First-principles data

## Fe8Ag (I4/mmm)
PBEsol results
volume: 11.8 Å³ per atom